Crystal; Space group; System; Functional; Result
Nb2Ge; No. 140; substitutional zirconium on the niobium site, sublattice concentration 1/16; HSEsol; N(E) within ~0.4 eV of E_F 0.517 states/eV per atom
Ga2Al3N5; No. 139; (001) slab, 10.3 Å thin film; PET-OMat-S (machine-learned potential); γ_surf 1.34 J/m²
MgZr2; No. 12; substitutional hafnium on the zirconium site, sublattice concentration 1/24; HSE06; energy of substitution 0.01 eV
H8CdCuO4Cl4; No. 2; neutral cadmium self-interstitial, 36-atom simulation cell, with respect to the elemental phases; MACE-MPA-0 (machine-learned potential); defect formation energy -1.32 eV
NbW2Mo3; No. 65; (100) slab, 9.0 Å thin film; r²SCAN+SOC; calculated electronic band gap 0.00 eV
YAgOSe; R-3m; (11-20) surface, 9.9 Å film; HSE06; γ_surf 0.48 J/m²
ScTa2Al4; I4/mmm; Zr substituting for Ta, 1 in 8; r2SCAN; "a 6.778 angstrom; c 5.456 angstrom; ⟨d_NN⟩ (dopant site, 10-fold coordination) 2.834 angstrom; per-atom volume change ΔV/V_0 1.426 %"
Ag3PSe4; No. 31; (100) slab, 15.7 Å thin film; HSE06; calculated direct band gap 1.920 eV